Task: estimate the r2SCAN+U result for Fe3GaO6 in C2/m.
Answer: theoretical minimum direct band gap 1.43 eV

Q: What does r2SCAN give for a (110)-oriented surface of VP (vanadium phosphide) in I4_1md?
A: The work function Φ is 4.20 eV.

Q: What does r2SCAN give for Sr3ScInSb4 in Cm?
A: The ΔHf is -1.04 eV per atom.

Q: What does r2SCAN give for MnAlF7 in Imma (remark: the crystal is unstable)?
A: The energy cost of F2 loss is 2.38 eV per molecule.